Relaxed structures from a DFT study of these cases:
- a Si vacancy with added 3 H near the interface of Si2N2O on Si(001)
- a Si vacancy near the interface of Si2N2O on Si(001)

They can include metastable forms and reference structures, such as a clean host or a free molecule. Learned potentials proposed many of the starting structures, and made any amorphous part.

A periodic cell (H11N50O25Si160, charge +2, net moment 1 μB), relaxed in HSE06:
246
Lattice="11.5491 0 0 0 11.5491 0 -0.0578 0.2343 28.0609" pbc="T T T"
O 7.331 7.483 0.103
N 11.37 0.223 0.175
N 3.556 3.257 0.354
Si 9.546 3.934 0.748
Si 6.576 11.488 0.693
Si 1.431 0.277 0.892
Si 5.867 7.614 0.863
Si 1.374 7.692 0.899
Si 9.75 0.098 1.003
Si 5.133 3.674 0.953
Si 10.496 7.791 1.007
Si 2.141 3.964 1.147
Si 1.929 9.75 2.016
Si 5.866 1.796 2.128
Si 9.649 5.87 2.11
Si 5.977 9.632 2.088
Si 5.599 5.696 2.199
Si 9.585 2.064 2.255
Si 9.79 9.666 2.255
Si 1.727 2.033 2.41
Si 1.959 5.931 2.365
Si 7.662 5.802 3.449
Si 3.924 9.743 3.366
Si 3.856 1.898 3.491
Si 7.681 1.982 3.596
Si 11.512 5.748 3.597
Si 7.809 9.604 3.554
Si 0.135 9.722 3.602
Si 11.415 2.022 3.742
Si 3.852 5.913 3.702
Si 3.874 3.864 4.867
Si 7.707 3.929 4.896
Si 0.033 7.745 4.896
Si 7.71 7.693 4.901
Si 3.901 7.889 4.904
Si 3.867 11.572 4.881
Si 7.737 11.564 4.899
Si 0.009 0.05 4.999
Si 11.522 3.927 5.046
Si 5.782 3.926 6.247
Si 5.799 11.591 6.248
Si 1.967 0.053 6.286
Si 1.972 3.885 6.262
Si 9.583 3.925 6.322
Si 9.648 7.734 6.256
Si 1.966 7.776 6.255
Si 5.8 7.789 6.288
Si 9.621 11.573 6.315
Si 1.966 1.984 7.628
Si 5.808 1.995 7.596
Si 9.619 1.981 7.637
Si 1.99 5.822 7.591
Si 5.775 5.833 7.63
Si 9.615 9.646 7.649
Si 1.943 9.68 7.642
Si 9.632 5.84 7.654
Si 5.8 9.704 7.654
Si 0.056 5.812 8.941
Si 0.024 1.993 8.96
Si 3.887 2.013 8.969
Si 7.708 1.998 8.996
Si 3.86 5.817 9.006
Si 7.708 5.846 8.995
Si 0.015 9.65 8.982
Si 3.867 9.692 9.012
Si 7.709 9.683 9.023
Si 3.89 0.119 10.333
Si 0.017 3.905 10.338
Si 0.041 7.705 10.314
Si 3.863 7.742 10.344
Si -0.013 11.617 10.289
Si 7.714 11.632 10.348
Si 3.876 3.892 10.389
Si 7.733 3.923 10.362
Si 7.69 7.75 10.363
Si 9.662 7.707 11.644
Si 1.93 11.636 11.647
Si 5.819 3.925 11.729
Si 9.672 3.907 11.74
Si 1.943 7.747 11.696
Si 5.763 7.714 11.715
Si 5.8 11.644 11.71
Si 9.655 11.618 11.683
Si 1.929 3.95 11.768
Si 9.685 9.646 12.938
Si 1.503 1.978 12.967
Si 1.909 9.726 12.968
Si 5.735 9.678 12.973
Si 5.921 2.019 13.08
Si 9.723 1.962 13.094
Si 5.792 5.809 13.134
Si 9.631 5.841 13.086
Si 1.946 5.876 13.145
H 4.695 2.081 13.934
Si 7.721 9.549 14.163
Si 3.797 9.727 14.31
Si 0.025 9.807 14.325
Si 7.831 1.948 14.516
Si 7.727 5.75 14.487
Si 3.878 5.872 14.521
Si -0.006 5.971 14.454
Si -0.026 1.985 14.75
H 3.815 1.18 15.477
Si 7.717 11.37 15.552
Si 7.666 7.763 15.677
Si 3.786 7.873 15.723
Si 0.015 7.987 15.733
Si 11.475 4.106 15.829
H 3.04 3.103 15.914
Si 7.866 3.867 15.945
Si 3.816 11.335 15.986
Si 11.466 11.46 16.015
Si 3.818 4.314 16.295
Si 9.565 8.223 16.94
Si 5.919 10.714 16.865
Si 5.737 8.259 16.953
Si 5.898 3.646 17.237
Si 1.882 7.922 17.166
Si 9.351 11.123 17.199
Si 1.882 11.139 17.341
Si 9.773 4.394 17.405
O 9.207 1.016 18.015
N 1.895 9.496 18.068
N 9.089 9.587 18.072
N 1.695 6.434 18.154
N 5.955 2.204 18.335
Si 2.785 5.058 18.287
O 5.487 7.388 18.335
H 10.094 3.334 18.385
Si 9.757 6.592 18.509
N 6.226 4.712 18.627
Si 6.117 0.486 18.724
N 2.085 0.724 18.673
O 2.118 3.576 18.721
N 8.248 7.146 19.14
Si 5.487 6.098 19.317
Si 8.773 1.498 19.493
Si 8.29 8.847 19.5
N 4.843 11.076 19.519
Si 1.949 2.223 19.614
Si 6.5 3.308 19.556
N 3.864 5.594 19.594
N 10.964 7.086 19.709
Si 3.324 0.178 19.801
Si 1.051 6.648 19.77
Si 1.596 9.468 19.761
N 7.439 0.492 19.889
N 8.121 3.039 19.979
H 7.917 6.67 19.973
O 6.816 9.371 19.968
O 0.024 9.716 20.075
O 10.058 1.229 20.444
N 2.005 7.958 20.435
N 3.383 1.712 20.49
N 1.37 5.332 20.743
Si 5.485 9.969 20.723
N 2.518 10.549 20.721
O 6.133 6.44 20.811
Si 10.803 8.455 20.771
N 0.791 2.555 20.934
O 5.627 3.268 20.93
N 9.191 8.839 20.973
Si 3.069 5.471 21.092
N 4.688 8.596 21.444
Si 4.21 2.742 21.495
Si 7.427 0.357 21.596
Si 10.813 2.123 21.571
Si 8.368 3.289 21.683
O 9.979 3.527 21.764
N 3.092 3.929 21.777
Si 1.344 3.964 21.773
Si 3.041 8.125 21.828
N 5.915 11.183 21.935
Si 5.85 7.436 22.103
H 7.65 4.463 22.156
O 11.467 8.224 22.233
N 3.132 6.534 22.421
Si 2.339 10.71 22.391
N 8.6 10.995 22.395
N 7.947 1.795 22.502
Si 8.623 9.305 22.511
N 7.119 8.462 22.746
O 1.009 11.458 22.839
O 3.509 11.583 23.045
N 4.867 2.104 23.087
N 2.509 9.177 23.056
Si 5.059 0.274 23.211
N 10.685 1.461 23.194
H 5.784 2.545 23.226
Si 9.075 0.755 23.417
N 0.774 4.308 23.371
N 5.385 6.369 23.467
H 6.782 8.668 23.686
Si 11.043 8.09 23.788
Si 0.737 1.13 23.876
N 2.081 2.223 23.932
Si 3.773 5.971 23.942
O 7.932 6.073 23.88
N 9.682 9.151 23.939
N 10.487 6.515 23.971
Si 3.696 2.609 24.341
Si 11.255 5.091 24.347
N 3.453 4.327 24.439
Si 6.519 5.995 24.634
Si 1.799 3.833 24.744
Si 2.12 9.317 24.715
H 6.584 11.114 24.717
N 5.654 11.528 24.74
Si 9.176 5.953 24.858
N 0.803 8.168 24.908
H 1.62 10.641 24.926
N 9.849 4.365 25.024
N 8.508 11.614 24.95
O 6.554 4.509 25.277
N 3.205 6.833 25.328
Si 9.199 10.07 25.313
O 0.55 0.733 25.433
N 0.829 5.347 25.718
Si 1.524 6.91 25.83
O 6.427 7.174 25.756
O 3.329 9.329 25.846
N 4.127 1.998 25.899
Si 5.493 1.012 26.092
O 8.073 9.23 26.141
N 6.903 2.016 26.205
O 8.888 6.707 26.261
O 10.416 10.521 26.29
Si 8.295 1.034 26.435
N 9.828 1.774 26.361
N 1.669 3.16 26.368
Si 9.782 3.469 26.468
Si 10.999 0.497 26.561
Si 6.915 3.679 26.649
Si 7.681 7.741 26.615
Si 3.518 7.928 26.652
Si 2.971 2.362 27.155
Si 0.857 4.355 27.276
N 8.41 3.925 27.403
N 1.974 7.522 27.383
O 5.503 11.684 27.455
O 5.812 4.266 27.624
N 10.821 4.052 27.688
O 4.68 7.973 27.736
H 10.031 8.151 27.657
O 2.466 0.937 27.786
N 8.179 0.306 28.036

A periodic cell (H11N50O25Si160, charge +1), relaxed in HSE06:
246
Lattice="11.5491 0 0 0 11.5491 0 -0.0578 0.2343 28.0609" pbc="T T T"
O 7.329 7.485 0.103
N 11.371 0.222 0.174
N 3.557 3.258 0.353
Si 6.574 11.489 0.695
Si 9.548 3.932 0.753
Si 1.432 0.277 0.894
Si 5.865 7.616 0.865
Si 1.374 7.692 0.902
Si 9.75 0.097 1.005
Si 5.133 3.674 0.956
Si 10.496 7.79 1.011
Si 2.142 3.963 1.15
Si 1.927 9.75 2.02
Si 5.865 1.797 2.132
Si 9.649 5.868 2.114
Si 5.975 9.634 2.09
Si 5.598 5.697 2.201
Si 9.586 2.062 2.259
Si 9.789 9.666 2.258
Si 1.726 2.032 2.414
Si 1.958 5.93 2.368
Si 3.922 9.744 3.372
Si 3.855 1.899 3.498
Si 7.661 5.801 3.451
Si 7.681 1.982 3.6
Si 11.512 5.747 3.602
Si 7.807 9.606 3.557
Si 0.134 9.723 3.607
Si 11.415 2.022 3.748
Si 3.851 5.914 3.706
Si 3.872 3.865 4.875
Si 7.707 3.93 4.901
Si 0.03 7.745 4.901
Si 7.708 7.694 4.9
Si 3.898 7.889 4.911
Si 3.865 11.573 4.889
Si 7.737 11.565 4.905
Si 0.009 0.05 5.007
Si 11.521 3.927 5.053
Si 1.965 0.055 6.297
Si 1.971 3.883 6.273
Si 5.782 3.925 6.255
Si 9.582 3.925 6.329
Si 9.642 7.735 6.258
Si 1.962 7.776 6.263
Si 5.801 7.789 6.291
Si 5.798 11.593 6.255
Si 9.62 11.575 6.323
Si 1.964 1.985 7.644
Si 5.804 1.995 7.606
Si 9.624 1.982 7.648
Si 1.983 5.822 7.602
Si 5.775 5.835 7.636
Si 9.632 5.844 7.659
Si 9.614 9.644 7.653
Si 1.936 9.679 7.651
Si 5.799 9.703 7.659
Si 0.022 1.995 8.978
Si 3.888 2.013 8.985
Si 7.708 1.998 9.002
Si 0.048 5.804 8.954
Si 3.86 5.814 9.01
Si 7.708 5.844 9.002
Si 0.007 9.661 8.994
Si 3.866 9.694 9.016
Si 7.707 9.687 9.028
Si 3.873 0.111 10.346
Si 0.041 7.707 10.315
Si 3.859 7.742 10.344
Si 0.007 11.618 10.311
Si 0.04 3.907 10.362
Si 3.864 3.9 10.402
Si 7.742 3.921 10.374
Si 7.692 7.752 10.367
Si 7.719 11.634 10.359
Si 9.665 7.709 11.65
Si 1.925 0.134 11.67
Si 5.795 0.099 11.707
Si 5.816 3.922 11.727
Si 1.942 7.75 11.703
Si 5.761 7.716 11.716
Si 9.661 11.632 11.693
Si 1.929 3.906 11.789
Si 9.681 3.892 11.751
Si 1.915 9.745 12.949
Si 9.692 9.653 12.938
Si 5.736 9.682 12.972
Si 1.801 1.974 13.129
Si 5.901 2.019 13.089
Si 9.712 1.96 13.134
Si 5.792 5.807 13.132
Si 9.638 5.836 13.083
Si 1.944 5.861 13.126
H 4.663 2.078 13.92
Si 7.725 9.552 14.161
Si 3.794 9.73 14.306
Si 0.038 9.813 14.324
Si 7.809 1.948 14.504
Si 7.73 5.749 14.482
Si 3.87 5.87 14.512
Si 0 5.953 14.455
Si -0.012 1.984 14.673
H 3.842 1.183 15.496
Si 7.715 11.374 15.55
Si 7.67 7.762 15.672
Si 3.791 7.872 15.716
Si 0.02 7.982 15.716
Si 11.505 4.076 15.819
H 3.052 3.092 15.922
Si 7.869 3.864 15.939
Si 3.827 11.334 15.989
Si 11.473 11.491 15.995
Si 3.821 4.31 16.288
Si 9.574 8.227 16.929
Si 5.742 8.255 16.948
Si 5.925 10.704 16.865
Si 5.905 3.651 17.229
Si 1.882 7.922 17.155
Si 9.365 11.128 17.184
Si 1.877 11.142 17.327
Si 9.79 4.392 17.378
O 9.211 1.016 18.015
N 1.895 9.497 18.064
N 9.096 9.591 18.068
N 1.701 6.435 18.153
N 5.958 2.204 18.334
Si 2.79 5.058 18.276
O 5.489 7.388 18.337
H 10.082 3.349 18.388
Si 9.759 6.589 18.491
N 6.229 4.712 18.63
Si 6.122 0.484 18.715
N 2.086 0.724 18.671
O 2.123 3.58 18.73
N 8.254 7.147 19.134
Si 5.489 6.097 19.314
Si 8.774 1.498 19.488
Si 8.296 8.849 19.487
N 4.846 11.079 19.52
Si 1.949 2.221 19.61
Si 6.5 3.306 19.552
N 3.865 5.594 19.594
N 10.967 7.088 19.701
Si 3.325 0.178 19.795
Si 1.052 6.648 19.761
Si 1.599 9.468 19.752
N 7.441 0.492 19.889
N 8.12 3.037 19.983
H 7.927 6.67 19.968
O 6.822 9.369 19.972
O 0.029 9.718 20.082
O 10.056 1.23 20.449
N 2.006 7.959 20.433
N 3.379 1.709 20.494
N 1.369 5.336 20.746
Si 5.488 9.97 20.718
N 2.522 10.547 20.718
O 6.134 6.44 20.812
Si 10.806 8.452 20.763
N 0.79 2.556 20.935
O 5.627 3.265 20.929
N 9.194 8.839 20.968
Si 3.069 5.472 21.087
N 4.691 8.598 21.445
Si 4.208 2.743 21.491
Si 7.428 0.358 21.592
Si 10.813 2.125 21.57
Si 8.366 3.287 21.682
O 9.978 3.527 21.77
N 3.093 3.931 21.778
Si 1.344 3.967 21.769
Si 3.042 8.126 21.823
N 5.918 11.181 21.936
Si 5.852 7.438 22.099
H 7.647 4.459 22.16
O 11.465 8.217 22.229
N 3.135 6.535 22.419
Si 2.342 10.71 22.385
N 8.601 10.995 22.394
N 7.946 1.794 22.506
Si 8.626 9.304 22.504
N 7.123 8.459 22.746
O 1.012 11.459 22.838
N 4.865 2.104 23.086
N 2.508 9.177 23.053
O 3.51 11.578 23.051
Si 5.06 0.274 23.209
N 10.686 1.46 23.195
H 5.783 2.544 23.221
Si 9.075 0.755 23.415
N 0.776 4.308 23.371
N 5.387 6.371 23.468
H 6.788 8.665 23.686
Si 11.044 8.088 23.783
Si 0.737 1.13 23.874
N 2.081 2.222 23.933
Si 3.774 5.972 23.938
O 7.933 6.071 23.882
N 9.684 9.151 23.936
N 10.487 6.514 23.974
Si 3.697 2.609 24.339
Si 11.257 5.09 24.349
N 3.454 4.327 24.44
Si 6.519 5.995 24.634
Si 1.8 3.833 24.743
Si 2.119 9.315 24.71
H 6.594 11.129 24.711
N 5.657 11.53 24.739
Si 9.176 5.951 24.86
N 0.804 8.166 24.905
H 1.615 10.636 24.925
N 8.508 11.612 24.95
N 9.851 4.364 25.026
O 6.555 4.51 25.279
N 3.205 6.833 25.327
Si 9.201 10.069 25.309
O 0.551 0.732 25.432
N 0.829 5.348 25.72
Si 1.524 6.91 25.83
O 6.428 7.174 25.756
O 3.329 9.329 25.842
N 4.127 1.999 25.899
Si 5.494 1.014 26.09
O 8.075 9.229 26.139
N 6.905 2.016 26.203
O 8.888 6.705 26.263
O 10.417 10.521 26.286
Si 8.296 1.032 26.435
N 9.828 1.772 26.36
N 1.67 3.161 26.368
Si 9.783 3.467 26.47
Si 11 0.496 26.56
Si 6.916 3.679 26.65
Si 7.682 7.741 26.617
Si 3.517 7.929 26.651
Si 2.972 2.363 27.156
Si 0.858 4.355 27.278
N 8.412 3.924 27.404
N 1.973 7.524 27.382
O 5.503 11.687 27.454
O 5.813 4.263 27.625
N 10.822 4.049 27.689
O 4.681 7.976 27.733
H 10.031 8.15 27.659
O 2.465 0.937 27.785
N 8.178 0.306 28.035

A periodic cell (H11N50O25Si160, net moment 1 μB), relaxed in HSE06:
246
Lattice="11.5491 0 0 0 11.5491 0 -0.0578 0.2343 28.0609" pbc="T T T"
O 7.327 7.486 0.103
N 11.37 0.22 0.172
N 3.556 3.259 0.35
Si 6.571 11.489 0.694
Si 9.548 3.931 0.755
Si 1.431 0.277 0.894
Si 5.862 7.616 0.864
Si 1.374 7.691 0.9
Si 9.749 0.097 1.004
Si 5.131 3.674 0.957
Si 10.495 7.79 1.012
Si 2.141 3.964 1.149
Si 1.925 9.75 2.021
Si 5.863 1.796 2.133
Si 9.648 5.868 2.116
Si 5.971 9.635 2.089
Si 5.595 5.698 2.203
Si 9.584 2.061 2.261
Si 9.788 9.666 2.258
Si 1.724 2.033 2.413
Si 1.956 5.93 2.368
Si 3.919 9.745 3.375
Si 3.853 1.901 3.5
Si 7.658 5.802 3.454
Si 7.678 1.983 3.602
Si 11.511 5.749 3.605
Si 7.804 9.607 3.557
Si 0.131 9.724 3.609
Si 11.414 2.023 3.75
Si 3.848 5.915 3.709
Si 3.869 3.867 4.879
Si 7.704 3.931 4.904
Si 0.027 7.747 4.905
Si 7.704 7.696 4.902
Si 3.895 7.891 4.915
Si 3.862 11.575 4.891
Si 7.733 11.566 4.907
Si 0.006 0.051 5.011
Si 11.518 3.928 5.056
Si 1.962 0.058 6.301
Si 1.968 3.885 6.278
Si 5.779 3.927 6.259
Si 9.578 3.926 6.334
Si 9.637 7.737 6.262
Si 1.958 7.778 6.269
Si 5.798 7.792 6.296
Si 5.795 11.595 6.258
Si 9.615 11.578 6.326
Si 5.8 1.997 7.612
Si 1.978 5.825 7.607
Si 5.772 5.838 7.641
Si 1.96 1.987 7.651
Si 9.62 1.984 7.654
Si 9.627 5.847 7.663
Si 9.609 9.647 7.658
Si 1.932 9.682 7.657
Si 5.795 9.706 7.665
Si 0.017 1.999 8.986
Si 3.884 2.017 8.991
Si 7.703 2.001 9.009
Si 0.041 5.806 8.96
Si 3.856 5.817 9.016
Si 7.705 5.846 9.009
Si 0.001 9.666 8.998
Si 3.862 9.698 9.024
Si 7.703 9.69 9.037
Si 0.034 7.712 10.318
Si 0.005 11.621 10.319
Si 3.868 0.116 10.355
Si 7.722 0.088 10.37
Si 0.034 3.912 10.371
Si 3.855 3.903 10.409
Si 7.74 3.923 10.383
Si 3.852 7.745 10.352
Si 7.69 7.754 10.376
Si 1.92 0.148 11.681
Si 5.792 0.103 11.714
Si 9.662 0.098 11.709
Si 5.81 3.926 11.73
Si 1.933 7.749 11.709
Si 5.755 7.712 11.723
Si 9.662 7.705 11.659
Si 1.922 3.913 11.797
Si 9.674 3.895 11.764
Si 1.907 9.75 12.948
Si 9.694 9.657 12.939
Si 5.734 9.683 12.976
Si 1.766 1.987 13.141
Si 5.906 2.025 13.097
Si 5.777 5.805 13.146
Si 9.647 5.84 13.098
Si 1.9 5.866 13.139
Si 9.738 1.968 13.161
H 4.661 2.082 13.917
Si 7.726 9.555 14.163
Si 3.788 9.714 14.306
Si 0.037 9.82 14.333
Si 7.817 1.968 14.507
Si 7.727 5.744 14.48
Si 3.838 5.848 14.511
Si -0.025 5.878 14.505
Si -0.012 2.095 14.728
H 3.837 1.159 15.468
Si 7.719 11.385 15.544
Si 7.676 7.761 15.669
Si 3.786 7.854 15.716
Si 0.018 7.963 15.691
H 3.192 2.988 15.911
Si 7.921 3.878 15.956
Si 0.322 4.122 16.012
Si 3.822 11.321 15.986
Si 11.475 11.53 15.974
Si 3.816 4.278 16.28
Si 5.743 8.25 16.94
Si 9.586 8.231 16.922
Si 5.928 10.704 16.855
Si 1.869 7.919 17.146
Si 5.932 3.671 17.205
Si 9.377 11.133 17.174
Si 9.905 4.397 17.302
Si 1.865 11.142 17.32
O 9.216 1.019 18.012
N 1.886 9.497 18.061
N 9.101 9.597 18.063
Si 2.763 5.037 18.238
N 1.706 6.446 18.158
N 5.968 2.207 18.324
O 5.487 7.393 18.338
H 10.043 3.39 18.386
Si 9.767 6.574 18.464
N 6.232 4.718 18.629
Si 6.126 0.49 18.702
N 2.085 0.718 18.676
O 2.137 3.573 18.777
N 8.262 7.145 19.118
Si 5.473 6.093 19.303
Si 8.775 1.507 19.479
Si 6.498 3.311 19.54
Si 8.301 8.844 19.473
N 4.852 11.08 19.514
Si 1.947 2.208 19.619
N 3.851 5.588 19.576
N 10.969 7.095 19.691
Si 1.598 9.467 19.747
Si 3.328 0.172 19.79
Si 1.051 6.649 19.755
N 7.444 0.492 19.883
H 7.923 6.659 19.941
N 8.115 3.037 19.988
O 6.827 9.365 19.972
O 0.033 9.727 20.094
N 2.004 7.96 20.435
O 10.048 1.233 20.453
N 3.373 1.693 20.51
Si 5.492 9.969 20.706
N 2.53 10.54 20.718
N 1.359 5.342 20.755
O 6.12 6.436 20.806
Si 10.807 8.45 20.753
N 0.787 2.551 20.947
O 5.623 3.263 20.922
N 9.195 8.838 20.962
Si 3.065 5.468 21.07
N 4.691 8.602 21.443
Si 4.205 2.743 21.481
Si 7.429 0.356 21.583
Si 10.807 2.126 21.572
Si 8.359 3.284 21.681
O 9.971 3.526 21.783
N 3.09 3.931 21.778
Si 1.341 3.969 21.764
Si 3.042 8.125 21.814
N 5.919 11.179 21.931
Si 5.85 7.436 22.088
H 7.639 4.453 22.167
O 11.46 8.211 22.226
N 3.139 6.532 22.409
Si 2.346 10.707 22.381
N 8.597 10.991 22.394
N 7.941 1.791 22.508
Si 8.625 9.3 22.493
N 7.125 8.451 22.741
O 1.016 11.455 22.838
N 4.865 2.104 23.081
N 2.508 9.173 23.051
O 3.512 11.571 23.06
Si 5.063 0.273 23.201
N 10.684 1.454 23.196
H 5.784 2.542 23.213
Si 9.071 0.752 23.41
N 0.775 4.305 23.374
N 5.386 6.37 23.466
H 6.788 8.659 23.68
Si 11.042 8.086 23.777
Si 0.736 1.126 23.87
N 2.082 2.217 23.936
Si 3.772 5.97 23.927
O 7.934 6.069 23.886
N 9.682 9.148 23.933
N 10.486 6.512 23.979
Si 3.699 2.607 24.332
Si 11.257 5.087 24.35
N 3.454 4.326 24.44
Si 6.517 5.995 24.632
Si 1.8 3.827 24.739
Si 2.119 9.313 24.704
H 6.598 11.135 24.706
N 5.661 11.533 24.734
Si 9.177 5.949 24.863
N 0.801 8.165 24.903
H 1.613 10.632 24.928
N 9.851 4.362 25.03
N 8.508 11.61 24.951
O 6.554 4.511 25.282
N 3.203 6.83 25.323
Si 9.2 10.066 25.304
O 0.549 0.73 25.43
N 0.825 5.349 25.725
Si 1.522 6.909 25.827
O 6.427 7.172 25.757
O 3.328 9.327 25.839
N 4.128 1.999 25.897
Si 5.494 1.014 26.085
O 8.077 9.226 26.139
N 6.906 2.016 26.205
O 8.887 6.702 26.267
O 10.415 10.518 26.285
Si 8.295 1.03 26.434
N 9.828 1.77 26.363
N 1.668 3.16 26.367
Si 9.782 3.465 26.473
Si 10.999 0.493 26.558
Si 7.681 7.739 26.616
Si 3.516 7.926 26.646
Si 6.916 3.679 26.651
Si 2.972 2.363 27.152
Si 0.857 4.355 27.276
N 8.411 3.923 27.406
N 1.973 7.523 27.38
O 5.503 11.686 27.45
O 5.814 4.263 27.628
N 10.822 4.047 27.691
O 4.678 7.973 27.731
H 10.029 8.15 27.661
O 2.465 0.938 27.785
N 8.176 0.305 28.035

A periodic cell (H11N50O25Si160, charge -1), relaxed in HSE06:
246
Lattice="11.5491 0 0 0 11.5491 0 -0.0578 0.2343 28.0609" pbc="T T T"
O 7.345 7.48 0.096
N 11.332 0.229 0.166
N 3.511 3.324 0.365
Si 9.51 3.91 0.731
Si 6.547 11.499 0.676
Si 1.387 0.33 0.891
Si 5.105 3.693 0.939
Si 5.885 7.631 0.862
Si 1.367 7.76 0.911
Si 9.709 0.102 0.981
Si 10.483 7.803 1.008
Si 2.088 4.015 1.143
Si 1.902 9.806 2.033
Si 5.826 1.809 2.121
Si 9.632 5.865 2.091
Si 5.965 9.65 2.088
Si 5.587 5.71 2.188
Si 9.54 2.061 2.255
Si 9.764 9.68 2.251
Si 1.682 2.08 2.412
Si 1.933 5.975 2.365
Si 7.647 5.811 3.443
Si 3.904 9.761 3.372
Si 3.816 1.914 3.488
Si 7.638 1.991 3.596
Si 11.487 5.77 3.597
Si 7.788 9.621 3.56
Si 0.103 9.749 3.609
Si 11.373 2.041 3.745
Si 3.833 5.929 3.694
Si 3.838 0.042 4.886
Si 3.844 3.88 4.869
Si 7.679 3.94 4.897
Si 7.686 7.705 4.896
Si 0.002 7.765 4.902
Si 3.877 7.901 4.909
Si 7.706 11.579 4.906
Si 11.524 0.072 5.01
Si 11.489 3.946 5.05
Si 1.936 0.069 6.295
Si 5.768 0.06 6.255
Si 1.941 3.893 6.271
Si 5.753 3.936 6.25
Si 9.551 3.938 6.331
Si 1.938 7.787 6.266
Si 5.779 7.804 6.291
Si 9.615 7.751 6.261
Si 9.587 11.592 6.325
Si 1.937 1.994 7.65
Si 5.773 2.008 7.61
Si 1.958 5.83 7.607
Si 5.75 5.846 7.63
Si 9.585 1.994 7.653
Si 9.597 5.858 7.66
Si 1.915 9.695 7.654
Si 5.777 9.72 7.659
Si 9.581 9.661 7.656
Si -0.015 1.998 8.978
Si 3.859 2.021 8.995
Si 7.672 2.006 9.012
Si 0.014 5.812 8.954
Si 3.842 5.814 9.013
Si 7.675 5.842 9.006
Si 3.848 9.72 9.021
Si 7.679 9.719 9.041
Si 11.527 9.675 8.989
Si 0.013 7.721 10.312
Si 3.843 7.755 10.327
Si 7.654 7.764 10.348
Si 11.517 11.62 10.321
Si 3.876 0.126 10.373
Si 7.661 0.108 10.397
Si -0.01 3.915 10.358
Si 3.859 3.903 10.418
Si 7.674 3.92 10.389
Si 9.623 7.723 11.631
Si 1.896 0.143 11.653
Si 9.621 0.107 11.713
Si 9.624 3.881 11.745
Si 5.735 7.726 11.711
Si 1.929 7.762 11.686
Si 5.766 0.202 11.798
Si 5.785 3.817 11.793
Si 1.887 3.916 11.752
Si 9.631 9.656 12.938
Si 1.914 9.753 12.94
Si 9.583 5.845 13.046
Si 5.716 9.705 12.957
Si 1.813 1.992 13.128
Si 5.755 5.785 13.084
Si 1.921 5.865 13.096
Si 9.684 1.976 13.183
Si 5.614 2.029 13.326
H 3.16 1.969 13.779
Si 7.673 9.537 14.2
Si 3.793 9.69 14.317
Si 0.008 9.828 14.268
Si 7.71 1.934 14.432
Si 7.678 5.755 14.448
Si 11.499 5.987 14.383
Si 3.854 5.812 14.487
Si 0.001 2.045 14.678
H 3.944 1.11 15.503
H 3.304 2.901 15.622
Si 7.664 11.379 15.569
Si 7.614 7.726 15.708
Si 3.774 7.806 15.708
Si -0.017 8.001 15.657
Si 7.821 3.853 15.863
Si 0.03 4.194 15.856
Si 11.457 11.496 15.931
Si 3.833 11.274 16.019
Si 3.781 4.181 16.206
Si 9.557 8.225 16.903
Si 5.909 10.616 16.926
Si 5.676 8.136 17.042
Si 1.841 7.876 17.097
Si 9.367 11.12 17.145
Si 5.905 3.655 17.218
Si 9.728 4.425 17.291
Si 1.826 11.078 17.281
Si 1.796 4.709 17.381
O 9.295 0.992 18.011
N 1.866 9.431 18.013
N 9.103 9.593 18.044
N 1.648 6.35 18.07
N 6.085 2.173 18.258
H 10.046 3.365 18.271
O 5.332 7.228 18.411
O 1.497 3.518 18.505
Si 9.767 6.589 18.46
N 1.933 0.658 18.616
N 6.318 4.669 18.628
Si 6.164 0.475 18.722
N 8.258 7.166 19.087
Si 1.73 2.212 19.419
Si 5.512 5.955 19.415
Si 8.853 1.445 19.487
Si 6.641 3.238 19.501
Si 8.299 8.859 19.466
N 4.858 11.214 19.61
Si 3.315 0.344 19.712
Si 1.092 6.577 19.713
N 10.997 7.049 19.673
Si 1.643 9.456 19.711
N 7.499 0.472 19.884
H 7.905 6.689 19.909
O 6.815 9.388 19.939
N 3.369 2.05 19.973
N 8.243 3.001 19.967
N 4.112 5.127 19.999
O 0.072 9.666 20.071
N 2.093 7.917 20.371
O 10.123 1.165 20.455
N 2.528 10.628 20.62
Si 4.119 3.413 20.659
Si 10.829 8.407 20.734
O 5.708 3.109 20.842
N 1.34 5.319 20.795
O 6.262 6.47 20.828
Si 5.513 10.017 20.75
N 0.807 2.493 20.942
N 9.214 8.804 20.944
Si 3.001 5.475 21.239
N 4.727 8.595 21.439
Si 7.493 0.337 21.595
Si 10.845 2.069 21.592
Si 8.431 3.256 21.674
O 10.04 3.492 21.788
Si 1.343 3.902 21.789
Si 3.078 8.135 21.815
N 3.059 3.881 21.877
N 6.025 11.138 21.996
H 7.69 4.428 22.117
Si 5.904 7.449 22.1
O 11.501 8.188 22.2
Si 2.424 10.777 22.292
N 8.705 10.979 22.353
N 8.038 1.769 22.493
N 3.07 6.582 22.515
Si 8.673 9.296 22.484
N 7.162 8.471 22.748
O 3.613 11.718 22.756
O 1.081 11.432 22.851
N 2.585 9.256 22.999
Si 5.136 0.324 23.23
N 10.752 1.423 23.214
Si 9.137 0.72 23.41
N 5.167 2.034 23.395
H 6.04 2.54 23.401
N 0.802 4.261 23.44
N 5.385 6.388 23.469
H 6.777 8.802 23.631
Si 11.085 8.074 23.757
Si 0.811 1.094 23.89
O 7.949 6.051 23.87
N 9.721 9.126 23.922
N 2.195 2.137 23.965
Si 3.778 5.976 23.988
N 10.527 6.498 23.96
Si 3.867 2.609 24.302
N 3.493 4.32 24.444
Si 11.315 5.099 24.429
Si 6.53 5.98 24.617
Si 1.888 3.691 24.678
Si 2.18 9.354 24.651
Si 9.204 5.938 24.836
N 5.418 11.361 24.827
N 0.868 8.21 24.853
N 8.528 11.58 24.913
N 9.874 4.355 25.03
H 1.746 10.685 24.954
H 5.204 10.425 25.14
O 6.554 4.493 25.258
Si 9.205 10.046 25.283
N 3.206 6.798 25.401
O 0.563 0.72 25.45
O 3.437 9.305 25.749
O 6.44 7.141 25.761
N 0.691 5.515 25.867
Si 1.513 6.979 25.872
N 4.128 2.081 25.969
Si 5.426 0.989 26.07
N 6.871 1.967 26.146
O 8.088 9.201 26.122
O 8.905 6.686 26.247
N 9.798 1.745 26.331
N 1.639 3.237 26.342
O 10.415 10.498 26.28
Si 8.262 0.99 26.376
Si 10.978 0.482 26.543
Si 9.768 3.437 26.459
Si 6.886 3.63 26.615
Si 7.7 7.717 26.605
Si 3.541 7.948 26.651
Si 2.946 2.432 27.15
Si 0.807 4.415 27.262
N 8.381 3.884 27.38
N 1.984 7.661 27.391
O 5.455 11.681 27.463
O 5.798 4.225 27.605
N 10.797 3.988 27.702
O 4.707 8.017 27.73
H 10.022 8.167 27.656
O 2.41 1.013 27.789
N 8.146 0.298 28.008
